Relaxed structures from a DFT study of Cu on Zn's site next to Sn on Zn's site in ZnO (P63mc)

They can include metastable forms and reference structures, such as a clean host or a free molecule. Learned potentials proposed many of the starting structures, and made any amorphous part.

A periodic cell (CuO150SnZn148, charge +2, net moment 1 μB), relaxed in r2SCAN:
300
Lattice="16.1778 0 0 -8.0889 14.0103 0 0 0 15.6339" pbc="T T T"
Zn 6.487 1.88 0
Zn -0.075 1.951 0.023
Zn 3.31 1.95 0.032
Zn 1.616 4.697 0.008
Zn -3.23 7.46 0
Zn 3.226 7.473 -0.002
Zn 6.459 7.463 0
Zn 9.699 7.465 0.007
Zn -4.829 10.177 0.033
Zn 8.045 10.201 0.043
Zn -1.602 10.264 0.009
Zn 4.821 10.261 0.003
Sn -6.476 13.083 0.01
Zn -3.134 13.105 0.033
O 6.47 13.054 1.914
O 0.005 1.853 1.978
O 3.236 1.87 1.985
O 6.466 1.869 1.974
O 9.709 1.871 1.969
O 12.959 1.852 1.972
O -1.619 4.664 1.972
O 1.614 4.661 1.981
O 4.855 4.673 1.973
O 8.09 4.679 1.972
O 11.324 4.678 1.973
O -3.245 7.48 1.975
O -0.008 7.47 1.974
O 3.232 7.469 1.975
O 6.473 7.486 1.977
O 9.694 7.514 1.984
O -4.871 10.293 1.987
O -1.631 10.279 1.981
O 1.609 10.275 1.973
O 4.845 10.273 1.978
O 8.06 10.344 2.005
O -6.43 13.114 1.971
O -3.241 13.08 1.986
O -0.005 13.079 1.972
O 3.233 13.078 1.968
Zn 4.865 0.943 2.636
Zn 8.093 0.939 2.605
Zn 11.32 0.937 2.602
Zn 14.559 0.922 2.617
Zn -0.007 3.747 2.62
Zn 6.476 3.742 2.606
Zn 9.706 3.739 2.602
Zn 12.936 3.734 2.601
Zn 3.242 3.758 2.624
Zn -1.626 6.538 2.604
Zn 1.611 6.54 2.606
Zn 4.851 6.542 2.606
Zn 8.088 6.541 2.61
Zn 11.312 6.546 2.604
Zn -3.236 9.335 2.624
Zn -0.006 9.337 2.605
Zn 3.218 9.334 2.607
Zn 6.442 9.331 2.632
Zn 9.686 9.367 2.644
Zn -1.604 12.14 2.624
Zn 1.612 12.141 2.604
Zn 4.821 12.132 2.608
Zn 1.624 1.007 2.686
Zn -4.802 12.121 2.687
Cu 7.815 12.068 2.816
O 1.625 0.922 4.623
O 4.852 0.932 4.602
O 8.092 0.933 4.578
O 11.334 0.929 4.575
O 14.579 0.9 4.584
O 0.001 3.718 4.589
O 3.235 3.729 4.592
O 6.472 3.736 4.58
O 9.709 3.734 4.576
O 12.948 3.722 4.575
O -1.621 6.533 4.578
O 1.615 6.532 4.58
O 4.853 6.537 4.579
O 8.09 6.541 4.582
O 11.325 6.536 4.577
O -3.243 9.344 4.592
O -0.004 9.339 4.579
O 3.238 9.34 4.58
O 6.479 9.343 4.599
O 9.708 9.345 4.606
O -4.842 12.144 4.624
O -1.617 12.144 4.593
O 1.626 12.141 4.577
O 4.877 12.143 4.579
O 8.138 12.113 4.676
Zn -0.005 1.865 5.247
Zn 6.483 1.873 5.217
Zn 9.714 1.867 5.205
Zn 12.95 1.858 5.207
Zn -1.62 4.668 5.21
Zn 1.616 4.67 5.217
Zn 4.858 4.671 5.214
Zn 8.093 4.668 5.209
Zn 11.329 4.664 5.204
Zn -3.236 7.467 5.213
Zn -0.003 7.47 5.207
Zn 3.232 7.469 5.208
Zn 6.469 7.461 5.219
Zn 9.711 7.46 5.219
Zn -1.615 10.271 5.219
Zn 1.615 10.272 5.207
Zn 4.848 10.269 5.22
Zn 0.011 13.078 5.213
Zn 3.241 13.074 5.209
Zn 3.249 1.876 5.252
Zn 8.092 10.226 5.291
Zn -4.848 10.265 5.256
Zn -6.438 13.079 5.287
Zn -3.213 13.082 5.253
Zn 6.469 13.063 5.27
O 0.005 1.86 7.217
O 3.235 1.865 7.222
O 6.474 1.868 7.191
O 9.712 1.867 7.181
O 12.951 1.861 7.182
O -1.617 4.666 7.185
O 1.618 4.667 7.191
O 4.855 4.668 7.189
O 8.092 4.67 7.185
O 11.328 4.667 7.18
O -3.237 7.471 7.188
O -0.002 7.47 7.182
O 3.236 7.47 7.183
O 6.473 7.469 7.192
O 9.709 7.47 7.194
O -4.853 10.278 7.226
O -1.618 10.274 7.193
O 1.618 10.274 7.182
O 4.855 10.272 7.193
O -3.235 13.074 7.224
O 0.004 13.077 7.187
O 3.244 13.073 7.183
O 6.484 13.066 7.228
O 8.091 10.268 7.251
O -6.463 13.076 7.255
Zn 4.866 0.939 7.832
Zn 8.096 0.936 7.813
Zn 11.326 0.933 7.808
Zn 14.556 0.936 7.835
Zn -0.001 3.743 7.819
Zn 3.238 3.746 7.822
Zn 6.476 3.738 7.815
Zn 9.709 3.735 7.809
Zn 12.941 3.733 7.809
Zn -1.617 6.536 7.81
Zn 1.616 6.54 7.809
Zn 4.851 6.536 7.814
Zn 8.09 6.533 7.819
Zn 11.327 6.53 7.816
Zn -3.226 9.331 7.825
Zn 0.003 9.336 7.81
Zn 3.23 9.335 7.81
Zn 6.457 9.327 7.835
Zn 9.717 9.322 7.846
Zn -1.603 12.138 7.823
Zn 1.622 12.14 7.808
Zn 4.845 12.134 7.829
Zn 1.622 0.94 7.864
Zn -4.839 12.137 7.869
Zn 8.097 12.135 7.871
O 4.861 0.938 9.812
O 8.092 0.935 9.791
O 11.323 0.935 9.786
O 14.555 0.936 9.813
O -0.002 3.742 9.798
O 3.236 3.743 9.801
O 6.473 3.738 9.793
O 9.707 3.737 9.788
O 12.94 3.737 9.788
O -1.618 6.539 9.788
O 1.616 6.541 9.787
O 4.851 6.54 9.791
O 8.089 6.538 9.797
O 11.324 6.536 9.794
O -3.232 9.336 9.805
O 0.001 9.338 9.788
O 3.231 9.338 9.787
O 6.464 9.334 9.811
O 9.71 9.332 9.824
O -1.611 12.14 9.802
O 1.618 12.14 9.785
O 4.848 12.138 9.806
O 1.62 0.935 9.854
O -4.851 12.141 9.859
O 8.093 12.143 9.862
Zn -0.016 1.887 10.416
Zn 3.256 1.887 10.419
Zn 6.486 1.876 10.421
Zn 9.708 1.872 10.413
Zn 12.927 1.877 10.417
Zn -1.626 4.676 10.413
Zn 1.617 4.681 10.414
Zn 4.861 4.676 10.416
Zn 8.093 4.668 10.417
Zn 11.322 4.668 10.416
Zn -3.235 7.462 10.417
Zn -0.001 7.472 10.412
Zn 3.232 7.471 10.413
Zn 6.469 7.46 10.423
Zn 9.707 7.455 10.431
Zn 8.083 10.247 10.422
Zn -4.846 10.25 10.429
Zn -1.609 10.269 10.416
Zn 1.616 10.273 10.411
Zn 4.84 10.265 10.418
Zn -3.209 13.084 10.421
Zn 0.01 13.08 10.413
Zn 3.224 13.081 10.411
Zn 6.448 13.082 10.42
Zn -6.466 13.079 10.451
O -0.013 1.884 12.411
O 3.251 1.883 12.415
O 6.477 1.874 12.404
O 9.705 1.873 12.394
O 12.931 1.876 12.399
O -1.628 4.674 12.394
O 1.617 4.675 12.395
O 4.86 4.675 12.397
O 8.09 4.672 12.398
O 11.32 4.673 12.397
O -3.24 7.466 12.398
O -0.004 7.472 12.392
O 3.233 7.471 12.392
O 6.471 7.467 12.403
O 9.704 7.47 12.414
O -4.856 10.258 12.425
O -1.618 10.273 12.398
O 1.614 10.275 12.391
O 4.846 10.268 12.399
O 8.083 10.257 12.418
O -3.219 13.085 12.417
O 0.003 13.083 12.394
O 3.223 13.084 12.391
O 6.45 13.085 12.418
O -6.469 13.081 12.5
Zn 1.619 0.991 12.927
Zn -4.808 12.119 12.933
Zn 8.047 12.12 12.914
Zn 4.873 0.948 13.024
Zn 8.096 0.937 13.021
Zn 11.313 0.938 13.019
Zn 14.538 0.954 13.009
Zn 6.476 3.744 13.022
Zn 9.705 3.738 13.021
Zn 12.934 3.745 13.022
Zn -0.007 3.768 13.013
Zn 3.24 3.767 13.015
Zn -1.617 6.541 13.017
Zn 1.614 6.547 13.018
Zn 4.847 6.542 13.019
Zn 8.085 6.531 13.027
Zn 11.324 6.533 13.027
Zn -3.216 9.322 13.018
Zn 0.003 9.336 13.018
Zn 3.222 9.334 13.018
Zn 6.448 9.323 13.021
Zn 9.701 9.322 13.036
Zn -1.592 12.134 13.016
Zn 1.613 12.138 13.015
Zn 4.817 12.131 13.001
O 1.614 0.945 15.01
O 4.839 0.93 15.013
O 8.085 0.932 15.002
O 11.325 0.932 15.001
O 14.569 0.939 14.998
O 6.465 3.739 15.004
O 9.704 3.739 15.002
O 12.942 3.74 15.004
O 0.003 3.758 14.997
O 3.228 3.757 14.998
O -1.618 6.544 14.997
O 1.612 6.545 14.998
O 4.846 6.546 15
O 8.084 6.548 15.009
O 11.317 6.551 15.01
O -3.226 9.341 15.002
O -0.003 9.338 14.998
O 3.222 9.336 14.998
O 6.454 9.346 15.008
O 9.688 9.37 15.03
O -4.854 12.143 15.015
O -1.611 12.131 14.999
O 1.611 12.135 14.995
O 4.826 12.123 14.984
O 8.085 12.148 15
Zn 9.704 1.873 15.626
Zn 12.922 1.881 15.629
Zn -1.63 4.689 15.631
Zn 4.861 4.689 15.632
Zn 8.089 4.673 15.629
Zn 11.318 4.675 15.629
Zn -0.001 7.475 15.631
Zn 1.61 10.27 15.63
Zn 0.013 13.078 15.631
Zn 3.209 13.077 15.625
Zn 6.361 13.104 15.6

A periodic cell (CuO150SnZn148, charge +1), relaxed in r2SCAN:
300
Lattice="16.1778 0 0 -8.0889 14.0103 0 0 0 15.6339" pbc="T T T"
Zn 3.297 1.938 0.043
Zn 6.477 1.873 -0.001
Zn 12.914 1.884 0.006
Zn -1.631 4.69 0.005
Zn 1.619 4.693 0.006
Zn 4.858 4.679 0.002
Zn 6.459 7.442 0.002
Zn 9.705 7.441 0.006
Zn -3.225 7.452 0.005
Zn 8.053 10.161 0.034
Zn -1.598 10.265 0.006
Zn 4.84 10.267 0
Zn -3.145 13.096 0.043
Zn 0.01 13.077 0.002
Zn 3.203 13.082 0.002
Zn 6.354 13.103 0.034
Zn -0.079 1.957 0.054
Zn -4.817 10.163 0.054
O -6.475 13.075 1.74
O -0.009 1.869 2.006
O 3.235 1.862 1.999
O 6.463 1.864 1.973
O 9.699 1.867 1.969
O 12.933 1.872 1.979
O -1.619 4.669 1.979
O 1.616 4.667 1.98
O 4.846 4.663 1.977
O 8.083 4.665 1.969
O 11.32 4.668 1.973
O -3.237 7.473 1.979
O -0.002 7.472 1.974
O 3.235 7.471 1.972
O 6.468 7.465 1.977
O 9.705 7.464 1.979
O -4.858 10.267 2.006
O -1.622 10.276 1.98
O 1.616 10.276 1.972
O 4.853 10.275 1.976
O 8.091 10.256 2.001
O -3.242 13.08 1.999
O -0.01 13.075 1.977
O 3.227 13.078 1.977
O 6.455 13.089 2.001
Zn 1.612 0.929 2.585
Zn 4.862 0.94 2.636
Zn 8.086 0.935 2.605
Zn 11.313 0.936 2.606
Zn 14.536 0.945 2.632
Zn 3.231 3.745 2.625
Zn 6.469 3.735 2.605
Zn 9.702 3.734 2.601
Zn 12.936 3.742 2.608
Zn -0.003 3.753 2.627
Zn -1.616 6.54 2.609
Zn 1.617 6.543 2.604
Zn 4.847 6.534 2.607
Zn 8.084 6.529 2.606
Zn 11.325 6.531 2.608
Zn -3.223 9.331 2.627
Zn 0.003 9.339 2.604
Zn 3.231 9.339 2.602
Zn 6.454 9.326 2.617
Zn 9.704 9.316 2.632
Zn -4.861 12.141 2.585
Zn -1.613 12.136 2.625
Zn 1.61 12.141 2.607
Zn 4.832 12.136 2.617
Zn 8.072 12.133 2.565
O 8.105 12.153 4.542
O 1.614 0.907 4.555
O 4.846 0.931 4.604
O 8.083 0.933 4.58
O 11.32 0.934 4.581
O 14.558 0.937 4.601
O 0.001 3.734 4.597
O 3.229 3.728 4.595
O 6.467 3.732 4.58
O 9.703 3.735 4.577
O 12.94 3.737 4.582
O -1.619 6.539 4.583
O 1.617 6.538 4.579
O 4.85 6.534 4.582
O 8.086 6.535 4.581
O 11.324 6.537 4.582
O -3.238 9.344 4.597
O -0.001 9.341 4.579
O 3.233 9.34 4.578
O 6.467 9.34 4.589
O 9.707 9.338 4.601
O -1.628 12.142 4.595
O 1.612 12.143 4.582
O 4.85 12.14 4.589
O -4.88 12.154 4.555
Zn 0.004 1.865 5.208
Zn 3.222 1.862 5.213
Zn 6.472 1.87 5.216
Zn 9.701 1.869 5.208
Zn 12.931 1.872 5.213
Zn -1.624 4.672 5.212
Zn 1.617 4.678 5.217
Zn 4.853 4.668 5.212
Zn 8.086 4.667 5.208
Zn 11.319 4.668 5.208
Zn -3.238 7.468 5.212
Zn 0 7.473 5.208
Zn 3.234 7.473 5.208
Zn 6.469 7.467 5.21
Zn 9.704 7.461 5.213
Zn -4.855 10.281 5.208
Zn -1.612 10.271 5.217
Zn 1.617 10.274 5.208
Zn 4.846 10.271 5.214
Zn 8.084 10.279 5.194
Zn -6.48 13.072 5.249
Zn -3.249 13.069 5.213
Zn -0.003 13.078 5.212
Zn 3.229 13.078 5.21
Zn 6.472 13.071 5.194
O 0.005 1.867 7.191
O 3.224 1.863 7.196
O 6.467 1.867 7.191
O 9.702 1.868 7.185
O 12.936 1.871 7.188
O -1.621 4.671 7.188
O 1.617 4.673 7.192
O 4.853 4.668 7.188
O 8.086 4.668 7.185
O 11.32 4.669 7.184
O -3.238 7.47 7.188
O 0.001 7.473 7.184
O 3.236 7.474 7.184
O 6.472 7.468 7.186
O 9.705 7.466 7.188
O -4.852 10.281 7.191
O -1.616 10.274 7.192
O 1.619 10.275 7.184
O 4.854 10.276 7.189
O 8.087 10.273 7.176
O -6.477 13.074 7.238
O -3.247 13.07 7.196
O -0.003 13.078 7.188
O 3.232 13.08 7.186
O 6.468 13.077 7.176
Zn 4.854 0.936 7.808
Zn 8.089 0.935 7.814
Zn 11.318 0.936 7.814
Zn 14.55 0.938 7.798
Zn 1.611 0.953 7.829
Zn -0.004 3.745 7.808
Zn 3.235 3.742 7.81
Zn 6.472 3.737 7.814
Zn 9.704 3.735 7.812
Zn 12.937 3.739 7.813
Zn -1.616 6.54 7.81
Zn 1.619 6.545 7.812
Zn 4.851 6.538 7.81
Zn 8.087 6.533 7.814
Zn 11.324 6.533 7.813
Zn -3.23 9.334 7.808
Zn 0.005 9.339 7.812
Zn 3.235 9.341 7.812
Zn 6.467 9.333 7.807
Zn 9.705 9.331 7.797
Zn -4.841 12.129 7.829
Zn -1.613 12.14 7.81
Zn 1.616 12.142 7.81
Zn 4.844 12.143 7.807
Zn 8.055 12.124 7.803
O 4.85 0.933 9.791
O 8.086 0.934 9.792
O 11.323 0.936 9.792
O 14.556 0.947 9.777
O 0.002 3.746 9.788
O 3.232 3.737 9.79
O 6.469 3.735 9.792
O 9.704 3.736 9.79
O 12.942 3.741 9.79
O -1.611 6.543 9.787
O 1.622 6.545 9.789
O 4.852 6.538 9.787
O 8.089 6.537 9.792
O 11.328 6.537 9.79
O -3.227 9.338 9.788
O 0.007 9.342 9.789
O 3.242 9.345 9.789
O 6.472 9.337 9.787
O 9.714 9.332 9.777
O -1.62 12.141 9.79
O 1.616 12.142 9.787
O 4.85 12.146 9.787
O 8.061 12.127 9.81
O 1.609 0.927 9.852
O -4.865 12.14 9.852
Zn -6.504 13.058 10.217
Zn -0.035 1.896 10.416
Zn 3.256 1.886 10.417
Zn 6.476 1.872 10.417
Zn 9.704 1.87 10.417
Zn 12.932 1.877 10.418
Zn -1.623 4.679 10.411
Zn 1.619 4.683 10.413
Zn 4.855 4.675 10.412
Zn 8.088 4.669 10.417
Zn 11.321 4.669 10.415
Zn -3.231 7.465 10.411
Zn 0.005 7.476 10.414
Zn 3.239 7.478 10.414
Zn 6.469 7.467 10.415
Zn 9.709 7.46 10.418
Zn -4.847 10.232 10.416
Zn 8.094 10.232 10.422
Zn -1.607 10.27 10.413
Zn 1.624 10.276 10.414
Zn 4.857 10.277 10.413
Zn -3.21 13.087 10.417
Zn 0.004 13.077 10.412
Zn 3.229 13.079 10.415
Zn 6.436 13.104 10.422
O -0.011 1.905 12.399
O 3.241 1.875 12.401
O 6.465 1.865 12.398
O 9.701 1.869 12.395
O 12.927 1.894 12.397
O -1.623 4.68 12.391
O 1.624 4.681 12.393
O 4.856 4.669 12.391
O 8.086 4.666 12.395
O 11.318 4.668 12.392
O 9.721 7.447 12.397
O -3.23 7.464 12.391
O 0.006 7.477 12.393
O 3.243 7.48 12.392
O 6.471 7.462 12.392
O -4.828 10.248 12.399
O 8.145 10.157 12.395
O -1.606 10.275 12.393
O 1.627 10.278 12.392
O 4.869 10.285 12.394
O -3.227 13.079 12.401
O 0 13.08 12.391
O 3.226 13.083 12.392
O 6.397 13.185 12.395
Cu 7.802 11.978 12.793
Zn 4.86 0.939 13.03
Zn 8.089 0.935 13.02
Zn 11.32 0.939 13.018
Zn 1.602 1.016 12.958
Zn 6.472 3.737 13.02
Zn 9.704 3.735 13.02
Zn -0.002 3.782 13.023
Zn 3.24 3.76 13.02
Zn 12.936 3.756 13.024
Zn -1.607 6.545 13.019
Zn 4.852 6.537 13.018
Zn 8.09 6.533 13.018
Zn 11.337 6.525 13.024
Zn 1.627 6.553 13.02
Zn -3.197 9.317 13.023
Zn 0.017 9.342 13.02
Zn 3.246 9.347 13.017
Zn 6.468 9.322 13.026
Zn -4.791 12.089 12.958
Zn -1.596 12.136 13.02
Zn 1.616 12.143 13.018
Zn 4.836 12.15 13.026
Zn 14.543 0.998 13.052
Zn 9.752 9.295 13.052
O -6.499 13.061 13.095
O 4.836 0.925 15.011
O 8.08 0.93 15
O 11.318 0.935 15
O 14.56 0.946 15.029
O 6.462 3.731 15
O 9.703 3.735 14.999
O 12.943 3.743 15.004
O -0.003 3.768 15.001
O 3.231 3.753 14.999
O -1.61 6.544 14.997
O 1.62 6.546 14.998
O 4.843 6.532 14.996
O 8.086 6.534 15
O 11.33 6.537 15.004
O -3.21 9.323 15.001
O 0.006 9.339 14.998
O 3.232 9.339 14.995
O 6.443 9.309 15.003
O 9.716 9.335 15.029
O -1.606 12.132 14.999
O 1.607 12.138 14.996
O 4.812 12.134 15.003
O 1.602 1.03 15.06
O -4.779 12.082 15.06
O 7.959 12.068 15.114
Sn -6.52 13.049 15.276
Zn 9.698 1.869 15.627
Zn 8.085 4.664 15.627
Zn 11.317 4.667 15.631
Zn 0.005 7.476 15.631
Zn 3.235 7.477 15.629
Zn 1.621 10.273 15.629

A periodic cell (CuO150SnZn148, charge +2, net moment 1 μB), relaxed in HSEsol:
300
Lattice="16.0773 0 0 -8.0386 13.9233 0 0 0 15.5023" pbc="T T T"
Zn -0.075 1.937 0.021
Zn 3.289 1.937 0.028
Zn 1.606 4.667 0.005
Zn 9.639 7.417 0.005
Zn -4.8 10.114 0.031
Zn 7.997 10.137 0.045
Zn -1.592 10.201 0.006
Zn 4.792 10.198 0.002
Zn -3.115 13.025 0.03
O -6.398 13.03 1.943
O 6.434 12.972 1.904
O 0.005 1.841 1.962
O 12.876 1.843 1.956
O 3.216 1.857 1.968
O 6.425 1.856 1.959
O 9.647 1.859 1.954
O -1.609 4.636 1.957
O 1.604 4.632 1.966
O 4.823 4.642 1.958
O 8.039 4.649 1.957
O 11.253 4.648 1.957
O -3.225 7.434 1.96
O -0.007 7.424 1.959
O 3.212 7.423 1.96
O 6.432 7.438 1.962
O 9.635 7.464 1.967
O -4.842 10.23 1.971
O -1.622 10.215 1.966
O 1.599 10.212 1.958
O 4.816 10.21 1.963
O 8.01 10.281 1.996
O -3.224 12.999 1.97
O -0.007 12.998 1.958
O 3.212 12.997 1.952
Zn 4.835 0.938 2.613
Zn 8.042 0.933 2.581
Zn 11.249 0.932 2.579
Zn 14.465 0.92 2.593
Zn -0.008 3.725 2.597
Zn 3.221 3.734 2.6
Zn 6.436 3.718 2.582
Zn 9.645 3.716 2.578
Zn 12.855 3.712 2.578
Zn -1.615 6.498 2.581
Zn 1.601 6.499 2.582
Zn 4.821 6.5 2.582
Zn 8.038 6.5 2.586
Zn 11.242 6.505 2.581
Zn -3.216 9.277 2.6
Zn -0.006 9.28 2.582
Zn 3.199 9.276 2.583
Zn 6.4 9.271 2.61
Zn 9.627 9.303 2.622
Zn -1.595 12.065 2.6
Zn 1.601 12.066 2.58
Zn 4.791 12.058 2.584
Zn 1.614 1.003 2.66
Zn -4.772 12.045 2.661
Cu 7.806 12.004 2.759
O 8.041 0.927 4.542
O 11.264 0.922 4.539
O 14.488 0.896 4.547
O 6.431 3.712 4.543
O 9.649 3.711 4.539
O 12.868 3.7 4.538
O -1.61 6.493 4.541
O 1.605 6.492 4.543
O 4.823 6.496 4.543
O 8.04 6.499 4.546
O 11.255 6.495 4.541
O -0.004 9.282 4.543
O 3.218 9.282 4.543
O 1.616 12.066 4.541
O 4.849 12.067 4.541
O 1.613 0.915 4.583
O 4.821 0.925 4.565
O 0.001 3.695 4.552
O 3.214 3.704 4.555
O -3.223 9.286 4.555
O 6.439 9.284 4.563
O 9.649 9.285 4.571
O 8.087 12.037 4.62
O -4.815 12.069 4.585
O -1.608 12.069 4.556
Zn 12.869 1.847 5.162
Zn -0.005 1.853 5.202
Zn 3.227 1.863 5.206
Zn 6.441 1.86 5.172
Zn 9.653 1.855 5.159
Zn -1.61 4.639 5.165
Zn 1.606 4.641 5.171
Zn 4.827 4.641 5.169
Zn 8.043 4.638 5.163
Zn 11.259 4.635 5.159
Zn -3.216 7.42 5.168
Zn -0.002 7.424 5.162
Zn 3.213 7.423 5.163
Zn 6.429 7.415 5.174
Zn 9.651 7.412 5.175
Zn -4.819 10.201 5.21
Zn -1.605 10.207 5.173
Zn 1.606 10.208 5.162
Zn 4.818 10.206 5.175
Zn 8.042 10.166 5.238
Zn -6.402 12.995 5.242
Zn -3.196 13 5.208
Zn 0.01 12.996 5.167
Zn 3.223 12.992 5.163
Zn 6.434 12.982 5.223
O 12.871 1.849 7.125
O 6.433 1.856 7.133
O 9.651 1.855 7.122
O -1.607 4.637 7.126
O 1.608 4.638 7.132
O 4.825 4.639 7.13
O 8.041 4.64 7.126
O 11.257 4.638 7.122
O -3.217 7.425 7.13
O -0.002 7.424 7.124
O 3.216 7.423 7.125
O 6.432 7.423 7.134
O 9.648 7.424 7.136
O -1.608 10.21 7.134
O 1.608 10.21 7.123
O 4.825 10.209 7.134
O 0.003 12.995 7.128
O 3.224 12.992 7.124
O 0.006 1.848 7.159
O 3.213 1.852 7.163
O -4.823 10.214 7.167
O 8.041 10.206 7.188
O -6.424 12.994 7.197
O -3.216 12.993 7.165
O 6.444 12.985 7.169
Zn 8.045 0.929 7.745
Zn 11.255 0.927 7.74
Zn 6.435 3.715 7.748
Zn 9.649 3.711 7.742
Zn 12.861 3.71 7.742
Zn -1.607 6.495 7.743
Zn 1.606 6.5 7.742
Zn 4.821 6.496 7.747
Zn 11.257 6.489 7.749
Zn 0.003 9.278 7.743
Zn 3.21 9.278 7.743
Zn 1.612 12.065 7.74
Zn 1.611 0.934 7.797
Zn 4.835 0.933 7.765
Zn 14.465 0.93 7.767
Zn -0.001 3.72 7.751
Zn 3.218 3.722 7.755
Zn 8.04 6.492 7.752
Zn -3.206 9.274 7.758
Zn 6.418 9.27 7.766
Zn 9.655 9.265 7.777
Zn -4.811 12.062 7.803
Zn -1.594 12.062 7.755
Zn 4.816 12.059 7.761
Zn 8.045 12.059 7.805
O 4.83 0.932 9.732
O 8.041 0.929 9.711
O 11.253 0.928 9.706
O 14.465 0.93 9.733
O -0.002 3.719 9.718
O 3.216 3.72 9.721
O 6.432 3.715 9.713
O 9.647 3.713 9.707
O 12.86 3.713 9.708
O -1.608 6.498 9.708
O 1.606 6.5 9.707
O 4.821 6.499 9.711
O 8.039 6.497 9.717
O 11.253 6.496 9.714
O -3.212 9.279 9.724
O 0.001 9.28 9.708
O 3.212 9.28 9.707
O 6.424 9.277 9.729
O 9.649 9.274 9.742
O -1.601 12.064 9.721
O 1.608 12.064 9.705
O 4.818 12.063 9.725
O 1.609 0.928 9.776
O -4.822 12.066 9.781
O 8.042 12.067 9.784
Zn -0.016 1.875 10.327
Zn 3.236 1.875 10.33
Zn 6.446 1.865 10.332
Zn 9.647 1.86 10.324
Zn 12.847 1.865 10.328
Zn -1.616 4.647 10.323
Zn 4.83 4.647 10.327
Zn 8.042 4.639 10.327
Zn 11.252 4.639 10.326
Zn 1.607 4.652 10.325
Zn -3.214 7.416 10.328
Zn -0.001 7.426 10.322
Zn 3.212 7.425 10.324
Zn 6.428 7.414 10.333
Zn 9.647 7.409 10.341
Zn -4.816 10.186 10.339
Zn -1.599 10.205 10.327
Zn 1.606 10.209 10.322
Zn 4.811 10.202 10.329
Zn 8.033 10.183 10.333
Zn -3.189 13.003 10.332
Zn 0.01 12.998 10.324
Zn 3.204 12.999 10.322
Zn 6.408 13.001 10.331
Zn -6.427 12.997 10.363
O -0.013 1.872 12.31
O 3.23 1.871 12.313
O 6.436 1.862 12.301
O 9.644 1.861 12.291
O 12.851 1.864 12.297
O -1.617 4.645 12.292
O 1.606 4.646 12.294
O 4.829 4.646 12.295
O 8.04 4.643 12.295
O 11.25 4.644 12.294
O -3.22 7.421 12.296
O -0.003 7.426 12.29
O 3.213 7.425 12.291
O 6.43 7.422 12.301
O 9.644 7.425 12.311
O -4.826 10.195 12.323
O -1.608 10.21 12.296
O 1.604 10.211 12.289
O 4.817 10.205 12.297
O 8.032 10.194 12.316
O -3.2 13.003 12.315
O 0.003 13.001 12.292
O 3.204 13.002 12.289
O 6.411 13.003 12.316
O -6.429 13 12.405
Zn 1.608 0.986 12.816
Zn -4.778 12.044 12.821
Zn 7.996 12.044 12.806
Zn 4.843 0.942 12.911
Zn 8.045 0.931 12.909
Zn 11.243 0.932 12.907
Zn 14.448 0.948 12.898
Zn -0.007 3.745 12.902
Zn 3.22 3.744 12.903
Zn 6.436 3.721 12.911
Zn 9.645 3.715 12.91
Zn 12.853 3.722 12.91
Zn -1.607 6.501 12.905
Zn 1.604 6.507 12.907
Zn 4.817 6.501 12.908
Zn 8.034 6.491 12.915
Zn 11.253 6.493 12.915
Zn -3.197 9.264 12.907
Zn 0.003 9.278 12.907
Zn 3.203 9.277 12.907
Zn 6.408 9.266 12.911
Zn 9.64 9.264 12.924
Zn -1.582 12.059 12.904
Zn 1.603 12.063 12.904
Zn 4.787 12.056 12.891
O 1.605 0.935 14.887
O 4.809 0.924 14.888
O 8.034 0.926 14.878
O 11.254 0.926 14.876
O 14.479 0.933 14.875
O 0.003 3.733 14.873
O 3.208 3.733 14.875
O 6.425 3.716 14.879
O 9.644 3.716 14.877
O 12.862 3.717 14.879
O -1.608 6.504 14.873
O 1.603 6.504 14.874
O 4.816 6.506 14.876
O 8.033 6.507 14.884
O 11.248 6.51 14.885
O -3.208 9.284 14.878
O -0.003 9.28 14.874
O 3.203 9.278 14.874
O 6.415 9.289 14.885
O 9.628 9.312 14.905
O 4.798 12.05 14.862
O -4.828 12.071 14.893
O -1.602 12.056 14.875
O 1.601 12.06 14.871
O 8.04 12.075 14.88
Zn 6.447 1.869 15.5
Zn 9.644 1.861 15.493
Zn 12.841 1.87 15.495
Zn 8.038 4.644 15.496
Zn 11.248 4.646 15.496
Zn -1.62 4.66 15.498
Zn 4.831 4.66 15.498
Zn -3.21 7.414 15.501
Zn -0.001 7.429 15.498
Zn 3.207 7.427 15.499
Zn 6.419 7.416 15.5
Zn 1.6 10.207 15.497
Sn -6.435 13.003 15.5
Zn 0.013 12.996 15.498
Zn 3.189 12.996 15.491
Zn 6.323 13.023 15.471
